Computed values

formula; space group; method; remark; calculated band gap [eV]; lab value
NaGdTi2O6; Pmn21; HSE; -; 3.99; -
pyrochlore dysprosium stannate; -; HSE; 4f levels left out; 4.54; -
Sc5SbTe4; Immm; r²SCAN; -; 0.00; -
ZnInPS; R3m; HSE; -; 1.70; -
hawleyite (cadmium sulphide); -; r²SCAN+rVV10; -; 1.52; band gap 2.42 eV (sphalerite, 298 K)
Al4SbP3; P-43m; HSE; -; 1.22; -
AgAlTe2; I-42d; TASK; -; 2.58; band gap 2.27 eV (chalcopyrite, direct)
K2ZrGe2O7; C2/c; HSE06 with spin-orbit coupling; -; 5.94; -